Computed values

According to r²SCAN, NaGeP in P213 has a density of 3.26 g/cm³, an energy above competing phases of 165 meV/atom and a cohesive energy of 2.98 eV/atom.

At the r²SCAN level, Cu2BeBr4 in I-42m shows a density of 4.54 g/cm³, an energy above competing phases of 28 meV/atom and a cohesive energy of 3.10 eV/atom.